Computed values

ωB97X-D3(BJ) predicts that gaseous Ir(SiH3)(CO)4⁻ (doublet, anion of: tetracarbonyl(silyl)iridium) has a d(Ir–Si) of 2.399 Å, a minimum center–ligand bond length r(Ir–C) of 1.909 Å, a maximum Ir–C distance (central atom to ligand) of 2.199 Å, a smallest carbon–iridium–carbon angle of 90 °, a largest angle subtended at Ir by two C atoms of 121 ° and a smallest carbon–iridium–silicon angle of 88 °.
ωB97X-D3(BJ) gives the gas-phase silylation Ir(CH2CHCHCH2)Cp + SiH4 → Ir(CH2CHCHCH2)(SiH3) + CpH a newly formed Ir–Si bond distance in product 1 of 2.21 Å, a Mayer bond order (MBO) of the newly formed Ir–Si bond in the first product of 1.28, a Hirshfeld charge of Ir in the first product of -0.12 e, a r(H–C) for the bond formed in the second product of 1.11 Å and a Mayer bond order (MBO) of the newly formed H–C bond in the second product of 0.92.
ωB97X-D3(BJ) gives the gas-phase silylation Ir(CH2CHCH2)(CO)3 + Si2H6 → Ir(SiH3)(CO)3 + SiH3CH2CHCH2 a newly formed Ir–Si bond distance in product 1 of 2.44 Å, a Mayer bond order (MBO) of the newly formed Ir–Si bond in the first product of 0.73, a Hirshfeld charge of Ir in the first product of -0.10 e, a r(Si–C) for the bond formed in the second product of 1.88 Å, a Mayer bond order (MBO) of the newly formed Si–C bond in the second product of 1.03 and a Hirshfeld charge at the Si center of the second product of 0.31 e.